NpCo₂B₆ in Immm, no. 71
functional: DFT (r2SCAN)
V/N: 8.8 Å3/atom

Na₂Ni₃F₈ in C2/m, no. 12
functional: r2SCAN+U
E_f: -2.52 eV/atom

Ca₂CuZn₂Sb₃ in P6₃/mmc, no. 194
functional: r2SCAN+rVV10
density of states at the Fermi level: 0.010 per eV per atom

HfMn in Pm-3m, no. 221
functional: DFT (r2SCAN)
density of states at the Fermi level: 1.65 per eV per atom

LiNpF₆ in C2/m, no. 12
functional: r2SCAN+U
energy above the ground-state hull: 0.0 meV atom⁻¹
ρ_calc: 4.81 g/cm^3

Y₃RhPt₂ZnIn₂ in Amm2, no. 38
functional: DFT (r2SCAN)
yttrium 4d occupation number per atom: 2.1
occupied Y 4d band center relative to the Fermi level: -2.64 eV
rhodium 4d occupation number per atom: 8.6
occupied Rh 4d band center relative to the Fermi level: -2.26 eV
platinum 5d occupation number per atom: 9.0
occupied Pt 5d band center relative to the Fermi level: -3.47 eV

Cu₂SF in Imma, no. 74
functional: DFT (r2SCAN)
imaginary dielectric function ε2 (interband only) at 0.5 eV: 20
imaginary dielectric function ε2 (interband only) at 0.75 eV: 14
imaginary dielectric function ε2 (interband only) at 1 eV: 8.2
imaginary dielectric function ε2 (interband only) at 1.25 eV: 7.3
imaginary dielectric function ε2 (interband only) at 1.5 eV: 5.7
imaginary dielectric function ε2 (interband only) at 2 eV: 3.8

Sr₂PdSi in R3m, no. 160
functional: r2SCAN+rVV10
minimum palladium–silicon bond distance d_min: 2.48 Å
minimum strontium–palladium bond distance d_min: 3.21 Å
minimum strontium–silicon bond distance d_min: 3.21 Å

ScTa₂(P₂O₇)₃ in P2₁/c, no. 14
functional: DFT (r2SCAN)
scandium 3d occupation number per atom: 1.1
occupied Sc 3d band center relative to the Fermi level: -7.45 eV
tantalum 5d occupation number per atom: 2.2
occupied Ta 5d band center relative to the Fermi level: -7.32 eV
phosphorus 3p occupation number per atom: 0.9
occupied P 3p band center relative to the Fermi level: -9.20 eV

D019 Mn₃Ga
functional: DFT (r2SCAN)
shear modulus: 61.6 GPa
modulus of elasticity in tension: 149 GPa
Poisson's ratio (μ): 0.21
ρ_calc: 6.70 g/cm^3
modulus of hydrostatic compression: 85.5 GPa
elastic anisotropy (universal index): 0.07
lab value: Mn3Ga (tetragonal, I4/mmm): density 7184 kg/m³ (300 K, from X-ray cell)

Cr₂TiSe₆ in C2/m, no. 12
functional: r2SCAN+rVV10
V/N: 21.4 Å3/atom

Ag₃TeSe in R32, no. 155
functional: DFT (r2SCAN)
average partial charge on silver by Bader partitioning: 0.25 e
average partial charge on tellurium by Bader partitioning: -0.20 e
average partial charge on selenium by Bader partitioning: -0.55 e

Y8GaGe3Te4 in R-3m
functional: r2SCAN+rVV10
Ge quadrupolar coupling constant CQ (absolute value): 12.9 MHz
highest NQR transition frequency for Ge: 2.11 MHz

BaAuZnGa₂ in I-4m2, no. 119
functional: DFT (r2SCAN)
ħω_p (intraband, unscreened): 4.89 eV
lowest unscreened intraband plasma energy over electric-field directions: 4.76 eV
lowest plasmon energy: 11.21 eV
negative of the ratio of the real to the imaginary part of the permittivity at 633 nm: 0.09
solar absorptance αs (opaque): 38 %
daylight transmittance of a 10 nm film: 25 %

MnScO3 in P21/c
functional: r2SCAN+U
conduction-band effective mass along b: 1.1 m0
effective mass of electrons at an angle of 4° to the crystallographic a axis: 2.1 m0
electron effective mass at 4° from c*: 9.7 m0

KNa₂CeI₆ in R3, no. 146
functional: r2SCAN+U
absolute value of the spin moment μS at the Ce site (SOC included): 1.02 Bohr magnetons
net spin moment with SOC: 0.99 μB per formula unit

CuInGa₄Te₈ in P-42m, no. 111
functional: r2SCAN+rVV10
gallium 4s band centre (filled states only, valence band top at zero): -7.27 eV
gallium 4p occupation number per atom: 1.9
tellurium 5s occupation number per atom: 1.7
tellurium 5s band centre (filled states only, valence band top at zero): -11.35 eV
tellurium 5p occupation number per atom: 4.3
tellurium 5p band centre (filled states only, valence band top at zero): -2.90 eV

Mg(NH₃)₂I₂ in C2/m, no. 12
functional: r2SCAN+rVV10
E_f: -0.72 eV/atom

PtSe₂Cl₂ in C2/m, no. 12
functional: r2SCAN+rVV10
energy above the ground-state hull: 0.0 meV atom⁻¹
E_coh: 3.40 eV/atom
ρ_calc: 6.20 g/cm^3
E_form (SOC): -0.572 eV/atom

FrCuCl₂ in Cmcm, no. 63
functional: hybrid DFT (HSE06)
calculated minimum direct energy gap: 3.59 eV
calculated E_gap with SO coupling: 3.56 eV
calculated spin-orbit-corrected direct band-gap energy: 3.56 eV

Cs₂NdTmSe₄ in P2/m, no. 10
functional: hybrid DFT (HSE06)
remark: 4f levels left out
calculated minimum direct energy gap: 2.53 eV

LaYIn₆ in P4/mmm, no. 123
functional: DFT (r2SCAN)
density of states at the Fermi level: 0.51 per eV per atom

Y₄Pt₂O in P2₁/m, no. 11
functional: DFT (r2SCAN)
DOS at EF with SOC: 0.76 per eV per atom
atomization energy per atom with SOC: 5.87 eV/atom

Mg₃Pt₁₂Bi in P4/mmm, no. 123
functional: DFT (r2SCAN)
real part ε1 of the complex permittivity for 633 nm light: -5.3
imaginary permittivity ε″ at 633 nm: 32